DFT results

With r²SCAN+rVV10, we obtain for C6H18Br4N2Po (space group Cc) a first-neighbor distance r(N–H) of 1.03 Å, a first-neighbor distance r(H–C) of 1.09 Å, a first-neighbor distance r(H–Br) of 2.30 Å and a first-neighbor distance r(Po–Br) of 2.80 Å.

With DFT-r2SCAN, we obtain for Al4P3O15H3 (space group C2/c) a first-neighbor distance r(H–O) of 0.97 Å, a first-neighbor distance r(P–O) of 1.50 Å and a first-neighbor distance r(Al–O) of 1.79 Å.

With r²SCAN+rVV10, we obtain for C13H15NO4 (space group P-1) a first-neighbor distance r(C–H) of 1.08 Å, a first-neighbor distance r(C–N) of 1.28 Å, a nearest-neighbour spacing d(C–C) of 1.33 Å and a first-neighbor distance r(C–O) of 1.35 Å.

Calculations on Zn2CsBr5 (space group P21/m) with r²SCAN+rVV10 yield a first-neighbor distance r(Zn–Br) of 2.29 Å and a first-neighbor distance r(Cs–Br) of 3.65 Å.

Calculations on In11MgSr (space group C2/m) with DFT-r2SCAN yield a nearest-neighbour spacing d(In–In) of 3.00 Å, a first-neighbor distance r(Mg–In) of 3.00 Å and a first-neighbor distance r(Sr–In) of 3.79 Å.

Calculations on RuY8 (space group P-62m) with DFT-r2SCAN yield a first-neighbor distance r(Y–Ru) of 2.86 Å and a nearest-neighbour spacing d(Y–Y) of 3.41 Å.

With r²SCAN+rVV10, we obtain for C20H14 (space group P21) a first-neighbor distance r(C–H) of 1.07 Å and a nearest-neighbour spacing d(C–C) of 1.21 Å.

With r²SCAN+rVV10, we obtain for Er6CsCI12 (space group R-3) a first-neighbor distance r(Er–C) of 2.48 Å, a first-neighbor distance r(Er–I) of 2.97 Å and a first-neighbor distance r(Cs–I) of 4.10 Å.

With DFT-r2SCAN, we obtain for Ru3CoSr2Si4 (space group P-4m2) a first-neighbor distance r(Co–Si) of 2.34 Å, a first-neighbor distance r(Ru–Si) of 2.34 Å and a first-neighbor distance r(Sr–Si) of 3.30 Å.

Calculations on InAu3La2 (space group Fmmm) with DFT-r2SCAN yield a first-neighbor distance r(Au–In) of 2.75 Å and a first-neighbor distance r(La–Au) of 3.32 Å.

With DFT-r2SCAN, we obtain for Ca8Ir2In (space group C2) a first-neighbor distance r(Ca–Ir) of 2.88 Å and a first-neighbor distance r(Ca–In) of 3.16 Å.

Calculations on PtBa2Ge (space group Amm2) with DFT-r2SCAN yield a first-neighbor distance r(Pt–Ge) of 2.51 Å, a first-neighbor distance r(Ba–Ge) of 3.25 Å and a first-neighbor distance r(Ba–Pt) of 3.31 Å.